Calculated properties

When an ordered alloy with Si on 1 of 16 Ru sites in Ru in P63/mmc (neutral Ru15Si cell of symmetry P-6m2) is calculated with DFT (r2SCAN) (remark: good to about 1 Å³), the ΔV per Si atom vs. the undoped host is -1.0 Å^3.